* CHCCHC adsorbed on Co(0001): r²SCAN+rVV10//rev-vdW-DF2 (remark: the same calculation in rev-vdW-DF2 missed its lab check) ΔE_form (ref. CH4(g) and H2(g)) 5.53 eV
* reaction Cu(cod)* → Cu(cyclo[CH2CH2CHCHCH2CHCHCH])* + H* on Al-terminated θ-CuAl2(001), cod: 1,5-cyclooctadiene: r²SCAN+rVV10//rev-vdW-DF2 (remark: this method puts whole depositions too far uphill) Δ_rE for separately adsorbed species 0.26 eV
* polar orthorhombic (Pca21) Hf0.5Zr0.5O2 with Ca on 3.12% of the cation sites and compensating vacancies on 1.56% of the O sites, (001) film at +2% biaxial strain, one quasi-random Zr16Hf15CaO63 cell, lowest unconstrained path found for polarization reversal in 32 formula units: r²SCAN+rVV10 transition-state cell volume normalised by the number of cation sites 34.80 Å^3, calculated band gap (at the transition state) 4.0 eV
* pseudomorphic V film on Ta(100): DFT (PBEsol) (remark: the same calculation in r2SCAN+rVV10 missed its lab check on wetting) differential formation energy per atom of monolayer 1, unstrained bulk metal reference (wetting if negative) 0.03 eV, energy per atom to add ML 2, referenced to strain-free bulk metal 0.20 eV, energy per atom to add ML 3, referenced to strain-free bulk metal 0.16 eV, Δγ = (E_ML/sub − E_sub − N E_bulk)/A 0.05 J/m^2, subsurface burial energy of the first monolayer, per atom (negative if burial is favored) 0.02 eV
* cyclo-CH2CH2CH2CH2CH2CH2_ads at the Ni(111) surface: optB88-vdW//rev-vdW-DF2 (remark: the same calculation in rev-vdW-DF2 missed its lab check on binding energies) ΔG_ads (harmonic approximation, 200 °C, 10 Pa) 0.36 eV, ΔG_ads (harmonic approximation, 300 °C, 10 Pa) 0.58 eV, ΔG_ads (harmonic approximation, 400 °C, 10 Pa) 0.80 eV
* hydroxylated α-Al2O3(0001), with 15.3 bridging OH per nm², O atom (in C8H11O2Si; bonded to C and Si; accepting an H bond from O; one of 2 alike) of the adsorbed product of the step O-H* + SiPh(OMe)3 → O-SiPh(OMe)2* + MeOH, coverage 0.73 per nm²: r²SCAN+rVV10 (remark: the product may have lower forms) O–C bond length 1.42 Å, O–Si bond length 1.65 Å, d(H···A) of the H-bond accepted from O 1.77 Å, vertical distance above the highest heavy atom of the adsorbate-free surface 2.4 Å
* the gas-phase dissociative ionization e⁻ + WClBr → WCl⁺ + Br + 2 e⁻: r²SCAN-D4//ωB97X-D3(BJ) (remark: not checked against measurements; a ground state's spin is unsure) 0 K thermochemical limit for the reaction 11.93 eV
* beta-Si3N4, C substitutional on Si: r2SCAN meta-GGA nearest-neighbour C–N distance, charge state -2 1.50 Å, C off-site displacement, q = -2 0.91 Å
* Ru in P63/mmc, (10-10) surface, 16.4 Å slab, relaxed in the 1×1 cell, cut between atomic planes 1.56 Å apart, for the Ru atom 0.68 Å below the outermost atom: r2SCAN meta-GGA (remark: r2SCAN probably overstates the clean faces' magnetism) atomic displacement along the outward surface normal from the bulk-truncated position 0.00 Å, in-plane shift Δr_∥ from the bulk lattice site 0.00 Å, q_Bader -0.04 e, nearest-neighbor Ru-Ru distance 2.613 Å, site-resolved magnetic moment 0.00 μ_B
* an isolated pair of neutral Pd and In atoms, lowest electronic state found, head-on collision, by centre-of-mass energy: scalar-relativistic PBE0 (remark: not checked against measurements) minimum internuclear distance at a collision energy of 1 eV 1.953 Å, minimum internuclear distance at a collision energy of 3 eV 1.864 Å, minimum internuclear distance at a collision energy of 10 eV 1.693 Å, minimum internuclear distance at a collision energy of 30 eV 1.482 Å, minimum internuclear distance at a collision energy of 100 eV 1.215 Å, minimum internuclear distance at a collision energy of 300 eV 0.958 Å
* gaseous CH3C(CH2)CH3, 10 Pa in 100 Pa of N2: unimolecular rate theory on PBE0-D3(BJ) (remark: the same calculation in ωB97M-V missed its lab check on main-group rates; faster routes may be missing) log10(k_max / s⁻¹) for total one-step unimolecular decomposition at 100 °C, with k_max an upper bound -32.0, log10(k_max / s⁻¹) for total one-step unimolecular decomposition at 200 °C, with k_max an upper bound -21.5, log10(k_max / s⁻¹) for total one-step unimolecular decomposition at 300 °C, with k_max an upper bound -14.7, log10(k_max / s⁻¹) for total one-step unimolecular decomposition at 400 °C, with k_max an upper bound -9.8, T(k_tot,upper = 0.01 s⁻¹) for one-step unimolecular decomposition 665 °C
* isolated neutral In–Sb diatomic system, ΔE = E_pair − ΣE_atom, lowest electronic state identified: scalar-relativistic ωB97M-V (remark: not checked against measurements) interaction energy ΔE_int at 2.4 Å -0.889 eV, interaction energy ΔE_int at 2.6 Å -1.332 eV